{"compound": "Pd2CuBi", "space_group": "P-6m2", "system": "lattice fixed to that of Pd2CuSn", "method": "PBEsol", "theoretical band gap [eV]": 0.00}